DFT-HSE06 run on 4H-silicon carbide, Ga–Si complex (Ga(Si)–Si(C)), 4H polytype, charge 0, spin 1/2, on the hexagonal site of Si and the quasi-cubic site of C, about Cs symmetry, nucleus: C with 4 Si at 1.87 to 1.89 Å, 3.1 Å from the atom with the most spin finished: ¹³C isotropic hyperfine parameter a_iso = 8.19 MHz, anisotropic ¹³C HFC A_aniso (A∥ = A_iso + 2A_aniso) = 2.82 MHz, integrated spin magnetization in the atom's Voronoi volume = 0.027 electrons, site-projected net spin of s character (PAW sphere) = 0.002 electrons, N_p↑ − N_p↓ in the atom's PAW sphere = 0.014 electrons
r²SCAN on HSE06 geometries run on cubic diamond (carbon), substitutional Pt (Pt(C)), charge -2, spin 1, about C3v symmetry, nucleus: C with 4 C at 1.52 to 1.55 Å, 3.94 Å from the atom with the most spin, mean of 6 alike (remark: the ground state is unsure; in a test radical the isotropic part was over 25% off the all-electron value) finished: ¹³C isotropic hyperfine parameter a_iso = 25.4 MHz, anisotropic ¹³C HFC A_aniso (A∥ = A_iso + 2A_aniso) = 1.58 MHz